Calculated properties

Formula	Symmetry	Functional	Remark	Result	measured
Y-Ni-Ga compound Y3Ni4Ga2	C2/m, No. 12	DFT-r2SCAN	-	imaginary dielectric function ε_2 (interband only) at 0.5 eV 88; imaginary dielectric function ε_2 (interband only) at 0.75 eV 52; imaginary dielectric function ε_2 (interband only) at 1 eV 31; imaginary dielectric function ε_2 (interband only) at 1.25 eV 22; imaginary dielectric function ε_2 (interband only) at 1.5 eV 19; imaginary dielectric function ε_2 (interband only) at 2 eV 17	-
Sr-Ni compound Sr2Ni7	R-3m, No. 166	DFT-r2SCAN	-	mean Sr Bader volume 16.3 Å3; mean Ni Bader volume 14.6 Å3	-
Y-Zr-Pd compound Y2ZrPd9	P4/mmm, No. 123	DFT-r2SCAN	-	spectral reflectance R(λ) at 450 nm 59 %; spectral reflectance R(λ) at 550 nm 58 %; spectral reflectance R(λ) at 633 nm 55 %; spectral reflectance R(λ) at 650 nm 54 %	-
Nb-Ru compound Nb7Ru	I4/mmm, No. 139	DFT-r2SCAN	-	unscreened Drude ħω_p 6.55 eV; minimum principal-axis bare plasma energy ħω_p,min 5.51 eV; energy of the lowest plasmon mode 10.80 eV; plasmonic quality factor −ε_1/ε_2 at 633 nm 0.21; fraction of incident sunlight absorbed by an opaque specimen 31 %; luminous transmittance of a 10 nm thick film 15 %	-
Ti-Au-Al compound Ti2AuAl	P4/mmm, No. 123	DFT-r2SCAN	metallic, and in good metals electrons carry most of the heat	Pugh's ductility index (B/G) 2.20; longitudinal wave speed c_L 5.21 km s⁻¹; transverse sound velocity 2.77 km s⁻¹; average sound speed v_avg 3.10 km s⁻¹; Debye temperature 363 K; κ_min 0.93 W/(m K)	-
Nb-V-Mo compound NbV3Mo2	P4/mmm, No. 123	DFT-r2SCAN	-	E_f -0.07 eV per atom	-
CoTi3Sn2(PO4)6	P1	DFT-HSE06	-	calculated electronic band gap 3.23 eV	-
Ag5OF4	I4/m, No. 87	DFT-r2SCAN	-	site-averaged O spin moment (incl. induced contributions) 0.97 μB	-
Ni-Rh-Ir compound NiRhIr2	C2/m, No. 12	DFT-r2SCAN	-	V/N 13.3 Å3/atom	-
Y-Ni-Au compound Y4NiAu3	Pmm2, No. 25	DFT-r2SCAN	-	width of the hyperbolic region 0.00 eV; average interband ε₂ between 800 and 2500 nm 40	-
Rb2Pu(BO3)2	R-3m, No. 166	r2SCAN+U	-	formation energy relative to the convex hull 26 meV/atom; crystal density 5.36 g/cm^3	-
potassium manganese fluoride (KMnF3)	Imma, No. 74	r2SCAN+U	-	T_N 81 K; T_ord (mean field) 113 K; asymptotic Curie temperature -122 K; magnon band width 12 meV; maximum magnon propagation speed 4.3 km s⁻¹	KMnF3 (Pm-3m): Néel temperature 86 K (Mossbauer spectroscopy), Curie-Weiss temperature -158 K